{"compound": "gaseous ZnCl2(OH2)", "system": "name: aquadichlorozinc", "method": "ωB97M-V without VV10//ωB97X-D3(BJ)", "remark": "not checked against measurements", "static isotropic electronic polarizability α_iso [Å³]": 9.00}
{"compound": "aqueous cleavage of the Ge-O bond of GeH(GeH3)2-OH (a cluster model of germanium) by HF with H3O⁺", "system": "3 extra explicit H2O, [preassociated etchant] = 1 M, associative mechanism", "method": "r2SCAN-D4/SMD//B3LYP-D4", "remark": "this method missed its lab check; no saddle was found, so a constrained structure stands in for it", "free energy of the second transition state (Ge–O bond breaking) relative to the isolated reactants at 25 °C [kJ/mol]": 18.6}
{"compound": "tetragonal P42/nmc ZrO₂ co-doped with La on 6.25% of cation sites and H on 3.12% of anion sites", "system": "unstressed, disorder represented by a single Zr₃₀La₂O₆₂H₂ quasirandom cell", "method": "GGA-PBEsol", "remark": "the same calculation in r2SCAN+rVV10 missed its lab check", "ε_r^S (static, mean)": 52.8, "lowest principal static dielectric constant at constant strain": 22.3, "intermediate principal value of the clamped static dielectric tensor": 62.5, "highest principal static relative permittivity at constant strain": 73.6}
{"compound": "gaseous CrBr3", "system": "name: chromium tribromide", "method": "ωB97M-V without VV10//ωB97X-D3(BJ)", "remark": "not checked against measurements", "static isotropic electronic polarizability α_iso [Å³]": 15.6}
{"compound": "C_Si at the CoSi₂(111)/Ti(0001) coincidence interface (Si-terminated CoSi₂)", "system": "one solute atom per 0.86 nm², with Ti strained -2.2% and -2.2% to fit a 7:12 surface-cell match at 10.9° rotation", "method": "GGA-PBEsol", "remark": "the same calculation in r2SCAN missed its lab check; an idealized interface, with no sites tried inside the Ti; the partner has distorted; the fracture surfaces are metastable; the interface was relaxed in a higher electronic state; a lower, rearranged form isn't counted; the conductor would break within itself first", "Rice-Wang change in cleavage work per impurity atom (negative when embrittling), impurity left on the CoSi₂ side of the cleaved interface [eV]": 1.47}
{"compound": "gas-phase dissociation InMe(OiPr)⁻ → In(OiPr) + CH3⁻", "method": "ωB97M-V//ωB97X-D3(BJ)", "remark": "not checked against measurements", "0 K dissociation energy [eV]": 2.40}
{"compound": "the reaction SiHCH3* → SiCH3* + H* on Co/Si-terminated CoSi(100)", "method": "optB88-vdW//rev-vdW-DF2", "remark": "not checked against measurements", "reaction energy E_rxn, non-interacting separate adsorbates [eV]": 0.29}
{"compound": "a free-standing (001) film of 6 cation layers cut from tetragonal (P42/nmc) Hf0.5Zr0.5O2", "system": "indexed on a 3.6 × 3.6 × 5.2 Å cell, Hf and Zr in alternate planes, with 1 × (O replaced by NH) on each face per 26 Å² cell", "method": "HSE06 on r2SCAN+rVV10 geometries", "remark": "not checked against measurements; sensitive to the arrangement of H; the k-mesh can miss a band edge", "E_vac − E_CBM(bulk) averaged over both faces [eV]": 2.00}
{"compound": "HNMe2 adsorbed on amorphous HfO2 with 6.7 OH per nm²", "system": "undissociated, 0.84 molecules/nm²", "method": "r2SCAN+rVV10", "remark": "not checked against measurements; one small patch, and a learned potential made the glass", "adsorption energy, defined as E(adsorbate/surface) − E(surface) − E(free adsorbate) [eV]": -1.36}
{"compound": "monoclinic ZnGaInO₄", "space_group": "P2/m, monoclinic", "system": "O vacancy neighboring a substitutional Li impurity at the Zn site, cation-ordered model, O sublattice site surrounded by 3 In + 1 Zn at 2.12 Å on average, spin moment 0 μB at charge +1 and 1 μB at charge 0, higher-energy local minimum at charge +1", "method": "DD-r2SCAN", "remark": "one charge is never the lowest (negative U); from an extrapolated curve; such barriers missed their lab check, and real ones can be far lower", "E_b,n (classical, CC diagram, q = +1 before capture) [eV]": 0.03, "Marcus electron-capture barrier, q = +1 [eV]": 0.04, "Marcus hole-capture barrier, q = 0 [eV]": 1.48}
{"compound": "non-crystalline Ga-Zn oxide of metal composition Ga:Zn = 5:1", "system": "Ga atom (neighbours O at 1.81, 1.84 and 1.86 Å; nearest metal Ga at 2.84 Å; 1.74 Å from the defect) with the most spin in its sphere at an O vacancy holding one H (charge 0; as H on metal; the missing O was bonded to 3 Ga; nearest metals Ga at 1.6 Å, Ga at 1.7 Å, Ga at 1.9 Å, Zn at 3.2 Å and Ga at 3.3 Å)", "method": "LAK on r2SCAN geometries", "remark": "not checked against measurements; a learned potential made the glass; the isotropic part lacks core polarization; this form is never the stable one in HSE06", "a_iso for ⁶⁹Ga [MHz]": 1684, "⁶⁹Ga principal HFCC (smallest in magnitude) [MHz]": 1617, "principal value of A(⁶⁹Ga) with the second-largest magnitude [MHz]": 1618, "largest-magnitude ⁶⁹Ga A-tensor principal component [MHz]": 1817}
{"compound": "single zinc atom substituted into the tungsten lattice 3.1 Å beneath the (100) face", "method": "r2SCAN+rVV10 on rescaled rev-vdW-DF2 geometries", "remark": "the same calculation in rev-vdW-DF2 missed its lab check on pure metals", "ΔE_sub (Zn from Zn(s), W to W(s)) [eV]": 1.16, "energy of segregation from the corresponding site 4.6 Å deep to this site (negative if favorable) [eV]": -0.30}